At the HSE06 hybrid DFT level, orthorhombic cadmium lead sulfide (CdPb₂S₃) [Immm, #71] (at the lattice parameters of MgPb₂S₃) shows a theoretical energy gap of 1.0 eV.
According to HSE06 hybrid DFT, tetragonal intermetallic Ti₃MoIn₂ [P4/mmm, #123] has a theoretical energy gap of 0.0 eV.